Computed values

We ran r²SCAN+rVV10//rev-vdW-DF2 on the CH3CH/Cu(111) adsorption system (remark: the same calculation in rev-vdW-DF2 missed its lab check) and found that its formation energy referenced to gas-phase CH4 and H2 is 2.46 eV.